elementary step Ta(CH3)2Cl2* + * → Ta(CH3)Cl2* + CH3* on Si-terminated TaSi2(10-12) by rev-vdW-DF2 (remark: the saddle has no imaginary mode on a rigid slab; the saddle is mainly another motion than the bond's breaking) -> breaking Ta-C bond distance at the TS 2.53 Å, net adsorbate charge at the transition state from Bader analysis -0.64 e, ZPE correction to E_a,fwd 0.00 eV
the reaction Ta(CH3)2(NH2)Cl2* + H* → Ta(CH3)(NH2)Cl2* + CH4* on N-terminated ε-TaN(10-11) by rev-vdW-DF2 -> breaking Ta-C bond distance at the TS 2.35 Å, transition-state C–H distance for the bond being formed 1.54 Å, magnitude of the TS imaginary frequency with the slab atoms held fixed 1044 cm⁻¹, net adsorbate charge at the transition state from Bader analysis -0.78 e, ZPE correction to E_a,fwd -0.02 eV
conversion of Ta(CH3C(CH2)CH3)F4* to TaF4* plus CH3C(CH2)CH3* on the Al3Ta(110) slab terminated by aluminum by rev-vdW-DF2 (remark: the barrier may be too low, as DFT didn't follow the whole path) -> breaking Ta-C bond distance at the TS 3.32 Å, magnitude of the TS imaginary frequency with the slab atoms held fixed 44 cm⁻¹, net adsorbate charge at the transition state from Bader analysis -2.54 e, ZPE correction to E_a,fwd -0.03 eV